First-principles data

When a single Mo adatom on the Al_0.75Ge_0.25 top layer of Al(111) is calculated with r2SCAN+rVV10 (remark: the adatom is metastable, as it's lower once it enters or rearranges the surface; functionals disagree on its spin; the added element's arrangement is assumed), the nearest-neighbor Ge distance at the lowest-energy site is 2.38 Å, the perpendicular height over the clean surface's highest atom, in the most favorable site is 1.40 Å and the absolute value of the Hirshfeld-projected spin moment on the adatom, most stable site is 1.79 Bohr magnetons.